Tl$_{4}$MnSnF$_{12}$ (R$\bar{3}$m), +1% biaxial strain in the (0001) plane, other dimensions held | PBEsol | net magnetic moment μ: 0.17 Bohr magnetons per atom
C$_{4}$H$_{4}$O$_{2}$ (P2$_{1}$), at 2 GPa | DD-r2SCANH | calculated minimum direct energy gap: 6.763 eV